First-principles data

Task: estimate the HSE06 result for Rh3Sn [Fmmm].
Answer: mean atomic volume 15 A^3/atom